## cluster of 4 W atoms on graphene, lowest form found, unreacted with the surface
PBEsol results
remark: the same calculation in r2SCAN+rVV10 missed its lab check
binding energy per atom against isolated adatoms (positive if bound): 3.97 eV
energy to detach one atom as an isolated adatom: 5.92 eV
energy per atom relative to the bulk metal: 4.15 eV
binding energy per atom against free atoms (positive if bound): 4.99 eV
energy to split into adsorbed clusters of 2 and 2 atoms: 6.60 eV

## the reaction H2O* → OH* + H* on Mo(321) precovered with 1.2 C6H6 per nm², 1.67 nm² cell
RPBE//rev-vdW-DF2 results
activation barrier from the adsorbed reactant: 0.64 eV
reverse activation barrier from the separately adsorbed products: 2.13 eV

## amorphous In-Ga-Zn oxide (In:Ga:Zn = 2:3:1), O atom (bonded to 1 In, 1 Ga and 1 Zn; 2.54 Å from the defect) at an O vacancy holding one H (charge +1; as H on metal; the missing O was bonded to 2 In and 2 Ga; nearest metals Ga at 1.9 Å, Ga at 2.2 Å, In at 2.4 Å, In at 2.4 Å and Zn at 3.5 Å)
HSE06 on r2SCAN geometries results
remark: such values missed their lab check; a learned potential made the glass
quadrupole coupling C_Q of ¹⁷O: 2.94 MHz

## gas-phase dissociative ionization e⁻ + ZrCp(NMe2)2 → ZrCp(NMe2) + NMe2⁺ (rearranged) + 2 e⁻
r2SCAN-D4//ωB97X-D3(BJ) results
remark: not checked against measurements
thermochemical threshold energy at 0 K: 9.60 eV

## ZrO2 glass, reaction Zr-O + CH3OH → Zr-OCH3 + H-O of one molecule with one Zr-O bond, at one 2.18 Å bond picked for a low product, with the attacked Zr bonded to 6 O, and the leaving O to 4 Zr at angles of 100°, 103° and 106° to the bond, before the molecule comes
r2SCAN+rVV10 results
remark: a learned potential made the glass
Bader charge of the attacked Zr: 2.64 e
Bader charge of the leaving O: -1.35 e

## dissociation step *CCHCHCHC → *CHCHC + *CHC on O/Rh(211) with 5.6 O atoms per nm² already on the surface, 1.07 nm² cell
rev-vdW-DF2 results
remark: not checked against measurements; the layer rearranges into a higher form than its reference, and a lower one may exist; the search may have missed a lower arrangement of the layer
reaction energy (each species adsorbed separately): 0.70 eV

## cleavage of the Sn–O bond by aqueous OH⁻ in the Sn(OH)-OSnOH cluster model of SnO, 3 further explicit waters, etchant at 1 mol/L, hydrolysis
r2SCAN-D4/SMD//B3LYP-D4 results
remark: this method missed its lab check; no saddle was found, so a constrained structure stands in for it; includes the metal's uptake of water; the metal may hold too few waters; forms with a further bridge, which can be much lower, were left out
Gibbs energy of the transition state relative to the separated reactants (Sn-O breaks, 25 °C): -78.4 kJ/mol

## one sulfur atom introduced into the amorphous Ta2N structure, mean over cells, without zero-point energy
RPBE on rescaled r2SCAN geometries results
remark: not checked against measurements; a most stable site has a host atom moved to another place, and a lower one may have been missed; an unconverged hop may be higher; for H in metallic glasses such barriers are mostly above the measured ones; a learned potential made the glass
activation energy of diffusion: 3.52 eV

## germanium-I, hydrogen in an interstitial position complexed with a single vacancy, at the measured lattice, charge 0, spin 1/2, about Cs symmetry, nucleus: Ge with 4 Ge at 2.45 to 2.47 Å, 4.17 Å from the atom with the most spin, mean of 2 alike
r2SCAN on HSE06 geometries results
remark: probably depends on the cell's size; sensitive to the k-mesh; rough, as it's sensitive to the k-mesh; the isotropic part lacks core polarization
isotropic ⁷³Ge hyperfine coupling a: -7.48 MHz
axial ⁷³Ge hyperfine coupling b (A∥ = a + 2b): -2.47 MHz

## gaseous PtHMe(cod), name: (1,5-cyclooctadiene)hydrido(methyl)platinum
binary-encounter-Bethe (BEB) theory on Hartree-Fock orbitals with an ωB97M-V threshold results
remark: not checked against measurements
electron-impact ionization rate coefficient (Maxwellian electrons, kT = 2 eV): 9.2e-16 m³/s
electron-impact ionization rate coefficient (Maxwellian electrons, kT = 3 eV): 6.4e-15 m³/s
electron-impact ionization rate coefficient (Maxwellian electrons, kT = 5 eV): 3.9e-14 m³/s
electron-impact ionization rate coefficient (Maxwellian electrons, kT = 10 eV): 2e-13 m³/s

## baddeleyite-type hafnium(IV) oxide, lithium in an interstitial position complexed with strontium incorporated on the hafnium sublattice, charge 0, spin 1/2, about C1 symmetry, nucleus: O with 3 Hf at 2.03 to 2.13 Å, 2.77 Å from the atom with the most spin
HSE06 results
remark: this charge is never the stable one
isotropic ¹⁷O hyperfine coupling a: -3.51 MHz
axial ¹⁷O hyperfine coupling b (A∥ = a + 2b): -3.29 MHz
net spin on the atom (in its Voronoi cell): 0.018 electrons
net s spin on the atom (in its PAW sphere): 0.001 electrons
net p spin on the atom (in its PAW sphere): 0.015 electrons

## AlH(CH3) coadsorbed with a pre-existing Cp adlayer (2.4 per nm²) on Al/Ni-terminated NiAl(110), 1.64 nm² cell
rev-vdW-DF2 results
remark: the search may have missed a lower arrangement of the layer
net Bader charge on the adsorbate: 0.49 e
work function change on adsorption: 0.02 eV
highest harmonic wavenumber of the adsorbate: 3004 cm-1

## a-InZnO (In:Zn = 2:1), Zn atom (bonded to 4 O; 3.59 Å from the defect) at an O vacancy (charge 0; the missing O was bonded to 3 In and 1 Zn; nearest metals In at 1.2 Å, In at 2.2 Å, In at 2.4 Å, Zn at 2.6 Å and In at 3.6 Å)
LAK on r2SCAN geometries results
remark: such values missed their lab check; a learned potential made the glass; it may ionize in a larger cell
quadrupole coupling C_Q of ⁶⁷Zn: 22.6 MHz

## SiHCl3* on Ni/Si-terminated NiSi(111) with 1.9 EtCp/nm², 1.54 nm² cell
RPBE//rev-vdW-DF2 results
remark: the same calculation in rev-vdW-DF2 missed its lab check on clean surfaces
adsorption energy (negative if bound): 0.31 eV

## LiF (Fm-3m), in shear on (001) along [110], other stresses relaxed
r2SCAN results
shortest Li-F distance (among the unstrained crystal's neighbours, at the highest stress): 1.96 Å
longest Li-F distance (among the unstrained crystal's neighbours, at the highest stress): 2.17 Å

## interstitial O atom close to the interface of a-Al2O3 with bixbyite-type In2O3(001), 2.7 Å into the amorphous Al2O3 from interface 2, bonded to 1 Al + 1 In + 1 O at charge +2, bonded to 3 Al at charge -2
TASK results
remark: one site in one model; a metastable level in HSE06; the defect moves or rebonds away from this site; its depth differs with its charge; the same calculation in HSE06 missed its lab check
transition level above valence band of bixbyite In2O3 (0/-1): 1.81 eV

## 1T-HfS2 (P-3m1), B on S's site
HSE06 results
remark: a charge may not be stable
transition level above valence band (+1/-2): 1.70 eV
transition level below conduction band (+1/-2): 0.16 eV

## hafnium zirconate (Pc), gallium incorporated on the hafnium sublattice complexed with carbon incorporated on the oxygen sublattice, polar orthorhombic phase, Hf and Zr in alternate (001) planes, charge 0, spin 1/2, on the O site with 2 Hf and 1 Zr at a mean 2.11 Å, about C1 symmetry, nucleus: C with 1 O at 1.44 Å, 1 Ga at 1.90 Å and 1 Zr at 2.31 Å, part of the defect and with the most spin
DD-PBE0 on HSE06 geometries results
remark: this charge is never the stable one
isotropic ¹³C hyperfine coupling a: 88.6 MHz
axial ¹³C hyperfine coupling b (A∥ = a + 2b): 69.4 MHz
net spin on the atom (in its Voronoi cell): 0.753 electrons

## a-InGaZnO (In:Ga:Zn = 3:1:1), In atom (bonded to 5 O at 2.06 to 2.32 Å), defect-free, quenched sample 8
LAK on r2SCAN geometries results
remark: such values missed their lab check, which had only other elements; a learned potential made the glass; the sign means little, as η is near 1
quadrupole coupling C_Q of ¹¹⁵In: 115 MHz

## amorphous Ga-Zn oxide (Ga:Zn = 5:1), Ga atom (with a share of the trapped electrons; neighbours O at 1.89, 1.91 and 1.96 Å; nearest metal Ga at 2.50 Å; 1.57 Å from the defect) at an O vacancy (charge 0; the missing O was bonded to 3 Ga; nearest metals Ga at 1.6 Å, Ga at 1.6 Å, Ga at 2.9 Å, Zn at 3.7 Å and Ga at 3.7 Å)
HSE06 ΔSCF on r2SCAN geometries results
remark: not checked against measurements; a learned potential made the glass
core-level Ga 2p binding-energy shift (relative to its element's mean in the defect-free film): -0.97 eV

## vapor-phase elimination of atomic Cl from WFCl4 to give WFCl3
CCSD(T)//ωB97X-D3(BJ) results
remark: not checked against measurements
bond dissociation energy at 0 K: 3.02 eV

## Pca21-phase ZrO2 with magnesium on 3.12% of its cation sites, 1.56% of its O sites vacant to compensate and a further 3.12% vacant without compensation, stress-free, one quasi-random Zr31MgO61 cell, uniform polarization reversal with the polar and spacer layers swapping roles
r2SCAN+rVV10 results
remark: this method missed its lab check; real films switch at far lower fields
intrinsic coercive field from the path's steepest slope (forward): 7.1 MV/cm
intrinsic coercive field from the path's steepest slope (backward): 3.3 MV/cm

## a-InGaO (In:Ga = 2:1), Ga atom (bonded to 5 O; to 4 O without the defect; 2.40 Å from the defect) at interstitial H (charge +1; as a hydroxyl; nearest metals Ga at 2.4 Å, In at 2.6 Å, Ga at 2.8 Å, Ga at 2.9 Å and In at 3.0 Å)
LAK on r2SCAN geometries results
remark: such values missed their lab check; a learned potential made the glass; the sign means little, as η is near 1
quadrupole coupling C_Q of ⁷¹Ga: -23.2 MHz

## V2AlC (P63/mmc), MAX-phase structure, in tension along [10-10], other stresses relaxed
r2SCAN results
stiffness of the softest long-wavelength acoustic wave (at 22.5% tensile strain): 13.6 GPa

## Ge(SiH3)2(OH)-GeH3 SiGe cluster model with its Ge-Ge bond oxidized by peroxyacetic acid in aqueous solution, 3 further explicit waters, etchant at 1 mol/L, one-step oxidation
r2SCAN-D4/SMD//B3LYP-D4 results
remark: this method missed its lab check; the change with temperature is unreliable; another saddle is lower in this method; ωB97M-V's barriers for Ge and SiGe are far above those from measured etch rates
log10 of the Eyring rate per bond in s⁻¹ (80 °C, 1 mol/L of etchant): -1.0

## w-indium mononitride, oxygen incorporated on the nitrogen sublattice, charge +1
HSE06 (partly with r2SCAN force constants) + T-matrix results
remark: not checked against measurements; the defect's scattering is probably a little low; a charged defect's resonance can depend on the cell's size
lowest resonant phonon-scattering frequency (sharp or broad, from the scattering phase shifts): 5.7 THz

## a-Al2O3 surface at a coverage of 7.2 OH/nm², band of the O-H stretch of hydrogen-bonded OH bonded to two Al (the higher in wavenumber of 2 such; one mode per cell) at the reacting site before the step O-H* + HfCl4 → O-HfCl3* + HCl, 1.1 nm² cell
r2SCAN+rVV10 results
remark: not checked against measurements; one small patch, and a learned potential made the glass; other bonds also changed, which the equation doesn't show
infrared intensity (per cell, field normal to the surface): 72 km/mol

## ZnSe (F-43m) at 6.25% Sb occupancy of the Se site (1.4×10²¹ Sb atoms per cm³), periodic array of neutral dopants, at the undoped r2SCAN lattice, no spin-orbit coupling
TASK on r2SCAN geometries results
remark: not checked against measurements; its carriers are neither clearly free nor bound; the valence band edge is ill-defined
calculated mean energy of the minority-spin impurity band in the gap (above the valence band edge): 0.32 eV
calculated bottom of the minority-spin impurity band in the gap (above the valence band edge): 0.07 eV
calculated top of the minority-spin impurity band in the gap (above the valence band edge): 0.63 eV
filling of the minority-spin impurity band in the gap: 75 %
share on Sb of the minority-spin impurity band in the gap: 40 %
share on Sb's neighbors of the minority-spin impurity band in the gap: 19 %

## dipalladium silicide (P-62m), vacancy-mediated migration of calcium, on Pd's site, paired with a vacancy of Pd, rich limits set by the pure elements or spontaneous vacancies, ignoring other compounds
optB86b-vdW on r2SCAN geometries results
remark: the same calculation in r2SCAN missed its lab check; diffusion in real samples may be far faster
activation energy of diffusion with equilibrium vacancies (Pd-rich): 2.58 eV
activation energy of diffusion with equilibrium vacancies (Si-rich): 1.57 eV

## a-InGaO (In:Ga = 1:1), In atom (bonded to 6 O; 3.06 Å from the defect) at interstitial H (charge -1; as H on metal; nearest metals In at 1.8 Å, In at 2.1 Å, In at 3.1 Å, Ga at 3.3 Å and Ga at 3.3 Å)
HSE06 on r2SCAN geometries results
remark: such values missed their lab check, which had only other elements; a learned potential made the glass; usually not the lowest form at this charge; includes a lasting rearrangement of the glass
quadrupole coupling C_Q of ¹¹⁵In: -208 MHz

## amorphous Si3N4 with 4.3 NH2 and 4.3 NH per nm², band of the N-H stretch of weakly hydrogen-bonded NH bonded to two Si (one mode per cell) at the reacting site after the step N-H* + Hf(NMe2)4 → N-Hf(NMe2)3* + HNMe2, 1.2 nm² cell
PBEsol results
remark: such values missed their lab check in r2SCAN+rVV10; one small patch, and a learned potential made the glass; the product may have lower forms
harmonic wavenumber: 3493 cm-1

## S on O's site near the interface of amorphous HfO2 on monolayer MoS2, 1.2 Å into the amorphous HfO2 from interface 1, at a site bonded to 3 Hf
r2SCAN+rVV10 results
remark: one site in one model; a metastable level in HSE06; includes a wider rearrangement of the stack; the same calculation in HSE06 missed its lab check
transition level above valence band of monolayer MoS2 (+2/+1): 1.05 eV